When TaMo$_{3}$S$_{4}$Se$_{2}$Te$_{2}$ (P3m1) is calculated with rVV10, the elastic stiffness coefficient c$_{33}$ is 58.72 GPa, the elastic stiffness coefficient c$_{44}$ is 12.80 GPa and the ν$_{VRH}$ is 0.271. We ran GGA-PBEsol on Ti$_{4}$B$_{2}$PSe (P-6m2) and found that its elastic stiffness coefficient c$_{33}$ is 302.3 GPa, its elastic stiffness coefficient c$_{44}$ is 151.4 GPa, its ν$_{VRH}$ is 0.247, its v$_{L}$ (polycrystal) is 7.608 km s⁻¹, its transverse elastic wave velocity in the polycrystal is 4.412 km s⁻¹ and its θ$_{D}$ from elastic constants is 612.7 K. We ran GGA-PBEsol on Ba$_{2}$SrSb$_{2}$ (P-3m1) and found that its elastic stiffness coefficient c$_{33}$ is 45.90 GPa, its elastic stiffness coefficient c$_{44}$ is 15.03 GPa, its ν$_{VRH}$ is 0.313, its v$_{L}$ (polycrystal) is 3.054 km s⁻¹, its transverse elastic wave velocity in the polycrystal is 1.593 km s⁻¹ and its θ$_{D}$ from elastic constants is 153.9 K. We ran WC on Rb$_{2}$CdCl$_{2}$Br$_{2}$ (I4/mmm) and found that its elastic stiffness coefficient c$_{33}$ is 32.17 GPa, its elastic stiffness coefficient c$_{44}$ is 2.92 GPa, its ν$_{VRH}$ is 0.333, its v$_{L}$ (polycrystal) is 2.701 km s⁻¹, its transverse elastic wave velocity in the polycrystal is 1.351 km s⁻¹ and its θ$_{D}$ from elastic constants is 140.5 K. When Hf$_{2}$TiNbN (P4/mmm) is calculated with GGA-PBEsol, the elastic stiffness coefficient c$_{33}$ is 277.5 GPa, the elastic stiffness coefficient c$_{44}$ is 105.8 GPa, the orientationally averaged unscreened plasma frequency is 4.463 eV, the ab-plane unscreened plasma frequency is 4.515 eV, the intraband plasma frequency ω$_{p}$ (E ∥ c) is 4.357 eV and the ρ × λ (directional average) is 11.21 10⁻¹⁶ Ω m². When Ta$_{2}$MoSi$_{2}$ (P4/mbm) is calculated with GGA-PBEsol, the elastic stiffness coefficient c$_{33}$ is 308.6 GPa, the elastic stiffness coefficient c$_{44}$ is 160.9 GPa, the ν$_{VRH}$ is 0.264, the v$_{L}$ (polycrystal) is 5.949 km s⁻¹, the transverse elastic wave velocity in the polycrystal is 3.369 km s⁻¹ and the θ$_{D}$ from elastic constants is 452.1 K. We ran HSE on Y$_{4}$PdZn (P4/mmm) and found that its elastic stiffness coefficient c$_{33}$ is 79.72 GPa, its elastic stiffness coefficient c$_{44}$ is 33.18 GPa, its ν$_{VRH}$ is 0.264, its v$_{L}$ (polycrystal) is 4.253 km s⁻¹, its transverse elastic wave velocity in the polycrystal is 2.410 km s⁻¹ and its θ$_{D}$ from elastic constants is 267.6 K. We ran GGA-PBEsol on Ti$_{3}$Ru$_{3}$BP$_{2}$ (P-62m) and found that its elastic stiffness coefficient c$_{33}$ is 301.4 GPa, its elastic stiffness coefficient c$_{44}$ is 141.6 GPa, its ν$_{VRH}$ is 0.285, its v$_{L}$ (polycrystal) is 7.323 km s⁻¹, its transverse elastic wave velocity in the polycrystal is 4.016 km s⁻¹ and its θ$_{D}$ from elastic constants is 571.8 K. We ran HSE on MgAgBi (P4/nmm) and found that its elastic stiffness coefficient c$_{33}$ is 75.79 GPa, its elastic stiffness coefficient c$_{44}$ is 8.97 GPa, its ν$_{VRH}$ is 0.392, its v$_{L}$ (polycrystal) is 2.936 km s⁻¹, its transverse elastic wave velocity in the polycrystal is 1.239 km s⁻¹ and its θ$_{D}$ from elastic constants is 145.2 K. We ran GGA-PBEsol on Ti2WNbC4 (P4mm) and found that its elastic stiffness coefficient c$_{33}$ is 680.0 GPa, its elastic stiffness coefficient c$_{44}$ is 177.3 GPa, its ν$_{VRH}$ is 0.223, its v$_{L}$ (polycrystal) is 8.335 km s⁻¹, its transverse elastic wave velocity in the polycrystal is 4.976 km s⁻¹ and its θ$_{D}$ from elastic constants is 754.5 K. When HfZr$_{3}$Hg$_{2}$ (P4mm) is calculated with HISS, the elastic stiffness coefficient c$_{33}$ is 143.1 GPa, the elastic stiffness coefficient c$_{44}$ is 106.2 GPa, the ν$_{VRH}$ is 0.281, the v$_{L}$ (polycrystal) is 4.333 km s⁻¹, the transverse elastic wave velocity in the polycrystal is 2.392 km s⁻¹ and the θ$_{D}$ from elastic constants is 282.3 K. We ran GGA-PBEsol on SrLaZn3In (P3m1) and found that its elastic stiffness coefficient c$_{33}$ is 52.85 GPa, its elastic stiffness coefficient c$_{44}$ is 18.42 GPa, its ν$_{VRH}$ is 0.273, its v$_{L}$ (polycrystal) is 3.578 km s⁻¹, its transverse elastic wave velocity in the polycrystal is 2.000 km s⁻¹ and its θ$_{D}$ from elastic constants is 227.8 K. We ran GGA-PBEsol on Pb$_{3}$Sn$_{2}$SeTe$_{4}$ (R-3m) and found that its elastic stiffness coefficient c$_{33}$ is 68.74 GPa, its elastic stiffness coefficient c$_{44}$ is 47.93 GPa, its ν$_{VRH}$ is 0.243, its v$_{L}$ (polycrystal) is 3.359 km s⁻¹, its transverse elastic wave velocity in the polycrystal is 1.957 km s⁻¹ and its θ$_{D}$ from elastic constants is 204.7 K. When BaMgAu (P4/nmm) is calculated with GGA-PBEsol, the elastic stiffness coefficient c$_{33}$ is 21.21 GPa, the elastic stiffness coefficient c$_{44}$ is 14.14 GPa, the orientationally averaged unscreened plasma frequency is 4.130 eV, the ab-plane unscreened plasma frequency is 4.597 eV, the intraband plasma frequency ω$_{p}$ (E ∥ c) is 2.983 eV and the ρ × λ (directional average) is 14.86 10⁻¹⁶ Ω m². We ran GGA-PBEsol on Ti$_{8}$In (I4/mmm) and found that its elastic stiffness coefficient c$_{33}$ is 133.6 GPa, its elastic stiffness coefficient c$_{44}$ is 88.25 GPa, its ν$_{VRH}$ is 0.314, its v$_{L}$ (polycrystal) is 5.790 km s⁻¹, its transverse elastic wave velocity in the polycrystal is 3.014 km s⁻¹ and its θ$_{D}$ from elastic constants is 389.7 K. We ran GGA-PBEsol on K$_{5}$AuP$_{2}$ (R-3m) and found that its elastic stiffness coefficient c$_{33}$ is 56.11 GPa, its elastic stiffness coefficient c$_{44}$ is 4.87 GPa, its ν$_{VRH}$ is 0.318, its v$_{L}$ (polycrystal) is 3.262 km s⁻¹, its transverse elastic wave velocity in the polycrystal is 1.686 km s⁻¹ and its θ$_{D}$ from elastic constants is 182.1 K.